DFT results

Si0.5La0.4B0.1O1.75 glass; r²SCAN+rVV10 (remark: a learned potential made the glass); harmonic heat capacity at 500 K: 0.578 J/g·K; harmonic heat capacity at 600 K: 0.607 J/g·K
amorphous Ta55Al18Nb16Hf11 oxide; r²SCAN+rVV10 (remark: a learned potential made the glass); harmonic heat capacity at 100 K: 0.139 J/g·K; harmonic heat capacity at 150 K: 0.208 J/g·K; harmonic heat capacity at 200 K: 0.263 J/g·K; harmonic heat capacity at 250 K: 0.305 J/g·K; harmonic heat capacity at room temperature: 0.337 J/g·K; harmonic heat capacity at 400 K: 0.380 J/g·K
Ge0.5Si0.14Se0.36 glass; r²SCAN+rVV10 (remark: a learned potential made the glass); harmonic heat capacity at 100 K: 0.224 J/g·K; harmonic heat capacity at 150 K: 0.278 J/g·K; harmonic heat capacity at 200 K: 0.308 J/g·K; harmonic heat capacity at 250 K: 0.325 J/g·K; harmonic heat capacity at room temperature: 0.335 J/g·K; harmonic heat capacity at 400 K: 0.347 J/g·K
Sb0.36Te0.39Se0.25 glass; r²SCAN+rVV10 (remark: a learned potential made the glass); harmonic heat capacity at 500 K: 0.218 J/g·K; harmonic heat capacity at 600 K: 0.219 J/g·K
Si0.58Ca0.16Ti0.15Al0.11O1.785 glass; r²SCAN+rVV10 (remark: a learned potential made the glass); harmonic heat capacity at 500 K: 0.923 J/g·K; harmonic heat capacity at 600 K: 0.975 J/g·K
Al0.59Sc0.34Hf0.07O1.535 glass; r²SCAN+rVV10 (remark: a learned potential made the glass); harmonic heat capacity at 500 K: 0.792 J/g·K; harmonic heat capacity at 600 K: 0.828 J/g·K
glassy Fe0.61Co0.27B0.12; r2SCAN (remark: a learned potential made the glass); harmonic heat capacity at 100 K: 0.232 J/g·K; harmonic heat capacity at 150 K: 0.326 J/g·K; harmonic heat capacity at 200 K: 0.379 J/g·K; harmonic heat capacity at 250 K: 0.411 J/g·K; harmonic heat capacity at room temperature: 0.431 J/g·K; harmonic heat capacity at 400 K: 0.454 J/g·K
LaHfOxNy glass (La:Hf = 92:8, O:N = 92:8); r²SCAN+rVV10 (remark: a learned potential made the glass); harmonic heat capacity at 500 K: 0.352 J/g·K; harmonic heat capacity at 600 K: 0.359 J/g·K
Ge0.17Sb0.5Se0.33 glass; r²SCAN+rVV10 (remark: a learned potential made the glass); harmonic heat capacity at 500 K: 0.248 J/g·K; harmonic heat capacity at 600 K: 0.249 J/g·K
glassy Fe0.67Ta0.06B0.27; r2SCAN (remark: a learned potential made the glass); harmonic heat capacity at 500 K: 0.451 J/g·K; harmonic heat capacity at 600 K: 0.461 J/g·K
C-H-B glass (32 at.% H and 25 at.% B, balance C, density 2.374 g/cm³); r²SCAN+rVV10 (remark: a learned potential made the glass; the glass is under strong stress); harmonic heat capacity at 100 K: 0.145 J/g·K; harmonic heat capacity at 150 K: 0.326 J/g·K; harmonic heat capacity at 200 K: 0.535 J/g·K; harmonic heat capacity at 250 K: 0.754 J/g·K; harmonic heat capacity at room temperature: 0.970 J/g·K; harmonic heat capacity at 400 K: 1.36 J/g·K
Ga0.29In0.29Si0.29Zn0.13O1.58 glass; r²SCAN+rVV10 (remark: a learned potential made the glass); harmonic heat capacity at 100 K: 0.203 J/g·K; harmonic heat capacity at 150 K: 0.299 J/g·K; harmonic heat capacity at 200 K: 0.374 J/g·K; harmonic heat capacity at 250 K: 0.433 J/g·K; harmonic heat capacity at room temperature: 0.479 J/g·K; harmonic heat capacity at 400 K: 0.542 J/g·K
amorphous Al76La16Ti8 oxide; r²SCAN+rVV10 (remark: a learned potential made the glass); harmonic heat capacity at 100 K: 0.202 J/g·K; harmonic heat capacity at 150 K: 0.334 J/g·K; harmonic heat capacity at 200 K: 0.446 J/g·K; harmonic heat capacity at 250 K: 0.536 J/g·K; harmonic heat capacity at room temperature: 0.607 J/g·K; harmonic heat capacity at 400 K: 0.702 J/g·K
HfAlLaSiOxNy glass (Hf:Al:La:Si = 46:44:5:5, O:N = 95:5); r²SCAN+rVV10 (remark: a learned potential made the glass); harmonic heat capacity at 100 K: 0.137 J/g·K; harmonic heat capacity at 150 K: 0.214 J/g·K; harmonic heat capacity at 200 K: 0.278 J/g·K; harmonic heat capacity at 250 K: 0.329 J/g·K; harmonic heat capacity at room temperature: 0.368 J/g·K; harmonic heat capacity at 400 K: 0.420 J/g·K
glassy Ni0.78W0.08P0.14; r2SCAN (remark: a learned potential made the glass); harmonic heat capacity at 500 K: 0.371 J/g·K; harmonic heat capacity at 600 K: 0.375 J/g·K
glassy W0.79Ta0.21; r2SCAN (remark: a learned potential made the glass; some cells are partly ordered); harmonic heat capacity at 100 K: 0.0996 J/g·K; harmonic heat capacity at 150 K: 0.117 J/g·K; harmonic heat capacity at 200 K: 0.125 J/g·K; harmonic heat capacity at 250 K: 0.129 J/g·K; harmonic heat capacity at room temperature: 0.131 J/g·K; harmonic heat capacity at 400 K: 0.133 J/g·K
SiBOxNy glass (Si:B = 72:28, O:N = 49:51); r²SCAN+rVV10 (remark: a learned potential made the glass); harmonic heat capacity at 100 K: 0.214 J/g·K; harmonic heat capacity at 150 K: 0.369 J/g·K; harmonic heat capacity at 200 K: 0.510 J/g·K; harmonic heat capacity at 250 K: 0.634 J/g·K; harmonic heat capacity at room temperature: 0.741 J/g·K; harmonic heat capacity at 400 K: 0.907 J/g·K
In0.67Sn0.33O1.67 glass; r²SCAN+rVV10 (remark: a learned potential made the glass); harmonic heat capacity at 500 K: 0.421 J/g·K; harmonic heat capacity at 600 K: 0.434 J/g·K
amorphous Ti71Nb29 oxide; r²SCAN+rVV10 (remark: a learned potential made the glass); harmonic heat capacity at 100 K: 0.224 J/g·K; harmonic heat capacity at 150 K: 0.357 J/g·K; harmonic heat capacity at 200 K: 0.462 J/g·K; harmonic heat capacity at 250 K: 0.542 J/g·K; harmonic heat capacity at room temperature: 0.601 J/g·K; harmonic heat capacity at 400 K: 0.678 J/g·K
SiAlLaOxNy glass (Si:Al:La = 51:34:15, O:N = 61:39); r²SCAN+rVV10 (remark: a learned potential made the glass); harmonic heat capacity at 100 K: 0.191 J/g·K; harmonic heat capacity at 150 K: 0.312 J/g·K; harmonic heat capacity at 200 K: 0.418 J/g·K; harmonic heat capacity at 250 K: 0.506 J/g·K; harmonic heat capacity at room temperature: 0.579 J/g·K; harmonic heat capacity at 400 K: 0.683 J/g·K
C-H-Si glass (25 at.% H and 18 at.% Si, balance C, density 2.700 g/cm³); r²SCAN+rVV10 (remark: a learned potential made the glass; the glass is under strong stress); harmonic heat capacity at 500 K: 1.23 J/g·K; harmonic heat capacity at 600 K: 1.38 J/g·K
Sn0.13Ge0.05Sb0.06Se0.76 glass; r²SCAN+rVV10 (remark: a learned potential made the glass); harmonic heat capacity at 500 K: 0.284 J/g·K; harmonic heat capacity at 600 K: 0.285 J/g·K
glassy Fe0.59Co0.09B0.32; r2SCAN (remark: a learned potential made the glass); harmonic heat capacity at 500 K: 0.549 J/g·K; harmonic heat capacity at 600 K: 0.562 J/g·K
amorphous B70Ca30 oxide; r²SCAN+rVV10 (remark: a learned potential made the glass); harmonic heat capacity at 500 K: 1.08 J/g·K; harmonic heat capacity at 600 K: 1.15 J/g·K